[detailed balance with unit sticking on RPBE//rev-vdW-DF2] CH3NH2 on Hf/N-terminated HfN(100) (remark: the same calculation in rev-vdW-DF2 missed its lab check on binding energies; the program warned about an electronic state): log10(k_des/s⁻¹) at 200 °C = 11.4, log10(k_des/s⁻¹) at 300 °C = 12.2, log10(k_des/s⁻¹) at 400 °C = 12.7